First-principles data

r²SCAN ΔSCF on r²SCAN+rVV10 geometries predicts that an N atom (in C10H24MoN3; bonded to C and Mo; accepting an H bond from O; one of 2 alike) of the adsorbed product of the step O-H* + Mo(NtBu)2(NMe2)2 → O-Mo(NtBu)2(NMe2)* + HNMe2 on hydroxyl-terminated α-Al₂O₃(0001) at a bridging OH coverage of 15.3 nm⁻² (0.73 nm⁻² coverage) (remark: its lab check passed, but had no case like this; the product may have lower forms) has a N 1s binding energy (referenced to the vacuum level of the adsorbate-free surface, calibrated to one measured line) of 401.57 eV.